{"formula": "VSi2", "sg": "P6222", "case": "free-standing 1.05 nm thick (0001) film, 5 atomic layers, 300 K, current along [11-20]", "xc": "PBEsol on rescaled r2SCAN geometries", "remark": "not checked against measurements", "ballistic Landauer conductance per unit width at μ − EF = -0.2 eV [G₀/nm]": 5.38, "ballistic Landauer conductance per unit width at μ − EF = -0.1 eV [G₀/nm]": 5.37, "ballistic Landauer conductance per unit width at μ − EF = +0.1 eV [G₀/nm]": 5.63, "ballistic Landauer conductance per unit width at μ − EF = +0.2 eV [G₀/nm]": 5.42}
{"formula": "Gd-substituted polar orthorhombic HfO2 with Gd on 6.25% of cation sites and 1.56% of the O sites vacant to compensate it", "case": "uniform cation-plane-crossing switching path through Pbcm (oxygen crosses), (111) film, ε_biax = +3%, one quasirandom Hf30Gd2O63 cell", "xc": "r2SCAN+rVV10", "average relative displacement of anions and cations on polarization reversal [Å]": 0.800, "average effective charge carried by an anion during switching [e]": -2.04}
{"formula": "gas-phase reaction Hf(OH)3I + H2O → Hf(OH)4 + HI", "xc": "transition-state theory with Eckart tunneling on PBE0-D3(BJ)//ωB97X-D3(BJ)", "remark": "the same calculation in ωB97M-V missed its lab check on rates", "log10(k∞/cm³ molecule⁻¹ s⁻¹) at 100 °C": -16.3, "log10(k∞/cm³ molecule⁻¹ s⁻¹) at 200 °C": -15.6, "log10(k∞/cm³ molecule⁻¹ s⁻¹) at 300 °C": -15.2, "log10(k∞/cm³ molecule⁻¹ s⁻¹) at 400 °C": -14.8}
{"formula": "clean (10-10) surface of AlN", "case": "C atom (bonded to 2 H, N and C; C-N 1.45 Å, C-C 1.53 Å; one of 3 alike) of intact adsorbed Hf(NEtMe)4, coverage 0.59 × 10¹⁴ cm⁻²", "xc": "r2SCAN ΔSCF on r2SCAN+rVV10 geometries", "remark": "its lab check passed, but had no case like this; partly dissociated, with a bond stretched by over 18%; at best metastable, as a reacted form is lower", "C 1s BE (vs. E_vac of the adsorbate-free surface, one-point calibration to experiment) [eV]": 291.00}
{"formula": "the third transition state in the aqueous cleavage of the Al-N bond of Al(NH2)2(NH3)-NHAl(NH2)2(NH3) (a cluster model of AlN) by F⁻", "case": "3 further explicit waters, etchant at 1 mol/L, a path on which the metal first binds the new group; at this point: Al-N breaks", "xc": "ωB97M-V/SMD//B3LYP-D4", "Wiberg bond order between the central Al and the leaving N": 0.08, "IAO partial charge of the central Al [e]": 1.42, "q_IAO(leaving N) [e]": -1.08}
{"formula": "SiF3-Si(OH)3(aq)", "case": "unreacted, with the bond to be attacked shown as a dash", "xc": "B3LYP-D4/C-PCM", "Si–Si_LG distance (LG: leaving group) [Å]": 2.335}
{"formula": "single adsorbed tantalum atom on (0001)-oriented ruthenium strained 3% in biaxial tension", "xc": "r2SCAN+rVV10", "nearest-neighbour distance to Ru at the saddle point for the most facile hop [Å]": 2.31, "adatom z coordinate at the saddle point of the easiest hop, with the clean surface's topmost atom at z = 0 [Å]": 1.68, "Bader charge at the saddle point of the lowest-barrier hop [e]": 0.84, "abs(μ_spin) on the adatom (Hirshfeld, easiest-hop saddle) [μB]": 0.00}
{"formula": "zinc-blende gallium(III) arsenide", "sg": "No. 216", "case": "Os replacing Ga (OsGa), M_tot = 1 μ_B at q = 0, M_tot = 2 μ_B at q = -1", "xc": "HISS", "remark": "the spin is unsure; this method missed its lab check", "acceptor level (1−/0) above Ev [eV]": 1.32, "acceptor level (1−/0) below Ec [eV]": 0.39}
{"formula": "non-crystalline In-Zn oxide of metal composition In:Zn = 1:5", "case": "O atom (neighbours Zn at 1.90 Å (which has 4 O), Zn at 1.93 Å (4 O), Zn at 1.95 Å (4 O), Zn at 1.97 Å (4 O)), undefected host, quenched structure no. 5, broadening width 1 eV, energies corrected to reproduce the experimental peak in ZnO", "xc": "LAK with a full core hole on r2SCAN geometries", "remark": "not checked against measurements; a learned potential made the glass", "O K-edge XANES peak height (absolute cross section, peak 1 of 3) [Mb]": 0.95, "cross section at the 2nd of 3 maxima in the O K-edge NEXAFS [Mb]": 0.49, "σ_abs at the 3rd of 3 O K-edge peaks [Mb]": 0.51}
{"formula": "amorphous mixed oxide of indium, gallium and zinc in the atomic proportions 2:3:1", "case": "O atom (bonded to 1 In, 2 Ga and 1 Zn; 3.35 Å from the defect) at interstitial H (charge -1; as H on metal; nearest metals In at 1.9 Å, In at 2.0 Å, Ga at 3.0 Å, Ga at 3.2 Å and In at 3.4 Å)", "xc": "r2SCAN meta-GGA", "remark": "not checked against measurements; a learned potential made the glass; the structure isn't a minimum in HSE06; usually not the lowest form at this charge; without the cell's charged background, about 0.2 eV higher per unit of positive charge; with the core hole its sign may differ", "initial-state O 1s core-level binding energy shift relative to the O average in the defect-free film [eV]": -0.21, "O 1s binding energy shift in the initial-state approximation, relative to the same atom without the defect [eV]": -0.17}
{"formula": "tetragonal perovskite barium titanium oxide", "case": "vanadium replacing Ti, each chemical potential set to the energy per atom of the pure element", "xc": "HSE06 hybrid DFT", "remark": "the perfect host is probably unstable at 0 K; a hybrid suits this metal reservoir poorly; not checked against measurements", "defect formation energy at mid-gap [eV]": 1.62, "preferred defect charge q with the electron chemical potential at mid-gap [e]": 1, "formation energy at the VBM for charge state +1 [eV]": -0.06, "formation energy at the VBM for charge state 0 [eV]": 1.93, "formation energy at the VBM for charge state -1 [eV]": 4.29, "formation energy at the VBM for charge state -2 [eV]": 7.26}
{"formula": "4H-silicon carbide", "case": "B replacing Si adjacent to an O interstitial defect (B_Si–O_i), 4H polytype, charge 0, C1 but nearly Cs symmetry, atom: the defect's B, with 1 O and 2 C as neighbours", "xc": "r2SCAN meta-GGA", "largest eigenvalue of the on-site force-constant matrix (all other atoms held fixed) [eV/Å²]": 41.1, "self-force constant along the middle principal axis with the rest of the lattice frozen [eV/Å²]": 28.4, "lowest eigenvalue of the single-atom Hessian (all other atoms frozen) [eV/Å²]": 13.2}
{"formula": "bixbyite In2O3", "sg": "Ia-3", "case": "N on O's site next to a vacancy of In, on the In site with 6 O neighbours at a mean 2.19 Å, net spin 1 μB at charge +1 and 2 μB at charge 0, in a metastable form at charge +1", "xc": "DD-r2SCAN", "remark": "one charge is never the lowest (negative U)", "donor level (0/1+) above Ev [eV]": 2.12, "donor level (0/1+) below Ec [eV]": 1.40}
{"formula": "clean Cu(111) surface", "case": "C atom (bonded to 3 H and N; one of 3 alike) of intact adsorbed AlH3(NMe3), coverage 1.14 × 10¹⁴ cm⁻²", "xc": "RPBE ΔSCF on r2SCAN+rVV10 geometries", "remark": "its lab check passed, but had no case like this; at best metastable, as a reacted form is lower; the hole is probably overscreened in this small cell; a charge-transfer final state, so the main line may lie higher", "C 1s binding energy (referenced to the Fermi level, calibrated to one measured line) [eV]": 287.12}
{"formula": "the aqueous cleavage of the Si-Ge bond of Si(OH)F2-GeH3 (a cluster model of SiGe) by OH⁻", "case": "3 further explicit waters, etchant at 1 mol/L, associative path", "xc": "r2SCAN-D4/SMD//B3LYP-D4", "remark": "this method missed its lab check; ωB97M-V's barriers for Ge and SiGe are far above those from measured etch rates", "Gibbs energy of activation at 25 °C taken as the largest increase from the reactants or any preceding minimum [kJ/mol]": 43.3, "base-10 logarithm of the per-bond Eyring rate in s⁻¹ at 25 °C and an etchant concentration of 1 mol L⁻¹": 5.2}
{"formula": "F/a-HfO2 at 6.7 F atoms nm⁻²", "case": "C atom (bonded to 3 H and C) of intact adsorbed EtSH, coverage 0.84 × 10¹⁴ cm⁻²", "xc": "r2SCAN ΔSCF on r2SCAN+rVV10 geometries", "remark": "its lab check passed, but had no case like this; one small patch, and a learned potential made the glass; the surface is metastable, as it has a lower form", "C 1s BE (vs. E_vac of the adsorbate-free surface, one-point calibration to experiment) [eV]": 290.62}
{"formula": "cubic yttrium(III) oxide", "case": "Al replacing Y (AlY), charge +2, spin 1, on the Y site with 6 O at a mean 2.28 Å, about C2 symmetry, nucleus: Y with 6 O at 2.22 to 2.43 Å, 2.24 Å from the atom with the most spin, mean of 2 alike", "xc": "HSE06 hybrid DFT", "∫(ρ↑ − ρ↓) dV over the atom's Voronoi cell [electrons]": -0.014, "integrated s spin density inside the atomic PAW sphere [electrons]": -0.002, "p-orbital spin population in the atom's PAW sphere [electrons]": -0.007, "d-orbital spin population in the atom's PAW sphere [electrons]": -0.016}
{"formula": "gaseous GaClBr", "case": "name: bromochlorogallium", "xc": "binary-encounter-Bethe (BEB) theory on G0W0 levels//ωB97X-D3(BJ)", "remark": "this method missed its lab check", "total electron-impact ionization cross section at the peak [Å²]": 10.7}
{"formula": "palladium silicide", "sg": "No. 189", "case": "B at a vacancy trap on the Si sublattice, energetically preferred Si site, 9 Pd in the coordination shell of B", "xc": "r2SCAN meta-GGA", "shortest B-Pd interatomic distance [Å]": 2.31, "distance from B to the nearest ideal Si lattice site (vacant) [Å]": 0.00}
{"formula": "gaseous 1,3-C4F6", "case": "name: hexafluoro-1,3-butadiene", "xc": "binary-encounter-Bethe (BEB) theory on G0W0 levels//ωB97X-D3(BJ)", "remark": "not checked against measurements", "peak position of the electron-impact ionization cross section [eV]": 110}
{"formula": "the reaction Hdmap* → dmap* + H* on Al-terminated NiAl(100)", "case": "Hdmap: 1-dimethylamino-2-propanol, dmap: 1-dimethylamino-2-propoxide", "xc": "optB88-vdW//rev-vdW-DF2", "remark": "not checked against measurements", "reaction energy relative to isolated adsorbed species, without coadsorbate interactions [eV]": -1.72}
{"formula": "amorphous Al2O3/amorphous InGaZnO4 heterostructure", "case": "Al atom (bonded to 1 F at 1.76 Å and 4 O at 1.78 to 2.03 Å; bonded to the added F; 0.7 Å into the amorphous Al2O3 from the interface) at an O vacancy with added H and F (charge +2; 0.6 Å into the amorphous InGaZnO4 from the interface) in a stack", "xc": "HSE06 hybrid DFT", "remark": "one small model of the interface; includes a wider rearrangement of the stack; an unsure alignment", "IAO atomic charge of aluminum in the electronic ground state [e]": 1.32}
{"formula": "gas-phase reaction SiCl4 + CH3C(O)OH → SiCl3OC(CH3)(O) + HCl", "xc": "ωB97M-V//ωB97X-D3(BJ)", "Eckart-barrier tunneling enhancement factor at the highest saddle point at 100 °C": 1, "Eckart-barrier tunneling enhancement factor at the highest saddle point at 200 °C": 1, "Eckart-barrier tunneling enhancement factor at the highest saddle point at 300 °C": 1, "Eckart-barrier tunneling enhancement factor at the highest saddle point at 400 °C": 1}
{"formula": "reaction Co(CO)3(NO)* → Co(CO)2(NO)* + CO* on the Co/Si termination of CoSi(100) precovered by CH3 at 5.1 per nm²", "case": "periodic surface cell of 1.17 square nanometres", "xc": "optB88-vdW//rev-vdW-DF2", "remark": "the same calculation in rev-vdW-DF2 missed its lab check on clean surfaces' barriers; the surface itself rearranges; the layer rearranges into a higher form than its reference, and a lower one may exist; an adsorbed state may be short-lived; the barrier may be too high, as the path starts above the reactants' lowest state", "activation energy from the adsorbed reactant [eV]": 0.93}